First-principles data

compound & symmetry & system & functional & remark & result \\
\hline
As3Ca4Cu4Sb & No. 107 & - & DFT (r2SCAN) & - & calculated band gap 0.00 eV \\
InPPd5 & No. 123 & - & DFT (r2SCAN) & - & resistivity from phonons at 300 K (in the basal plane) 15.22 μΩ cm; resistivity from phonons at 300 K (along c) 9.553 μΩ cm; electron-phonon coupling constant λ 0.128; electrons' mean free path at 300 K 26.04 nm \\
AgAsCaO4 & No. 82 & - & DFT (PBEsol) & - & elastic constant C13 28.33 GPa; elastic constant C33 68.97 GPa; elastic constant C44 9.49 GPa; Poisson's ratio (Hill average) 0.379 \\
Ba2O6PtZr & No. 225 & - & PET-OMAD-S (machine-learned potential) & - & shear modulus (Hill average) 89.24 GPa; Young's modulus (Hill average) 227.7 GPa; elastic constant C11 322.9 GPa; elastic constant C12 92.49 GPa; elastic constant C44 75.15 GPa; Poisson's ratio (Hill average) 0.276 \\
InS3Sn & No. 162 & - & SevenNet-l3i5 (machine-learned potential) & doubtful: it includes the strain energy of another functional's geometry & formation energy -0.33 eV per atom \\
hcp Ni & P63/mmc & +4.5% shear strain between [1-100] and [11-20] & ADP (force field) & - & lowest optical phonon at the zone centre (negative if imaginary) 132.7 cm⁻¹ \\
Al4C4Si & No. 186 & +1.5% biaxial strain in the (0001) plane & DFT (PBEsol) & - & energy relative to the unstrained cell 7.097 meV/atom; mean in-plane stress, positive in tension 6.555 GPa \\
Hg3ZnSe4 & R3m & - & DFT (LDA) & - & lowest optical phonon at the zone centre (negative if imaginary) 19.85 cm⁻¹ \\